{"compound": "Ba1 Fe1 La1 Nb1 O6", "space_group": "I-4", "method": "r²SCAN+U", "density [g/cm³]": 6.44}